Simulation summary

Task: estimate the DFT (PBEsol) result for a neutral tantalum-on-yttrium antisite (TaY) (site 2 of 2) in Pt12 Ta1 Y3 (space group P4/mmm) (32 atoms per supercell, pure elements as reference).
Answer: formation energy 1.2 eV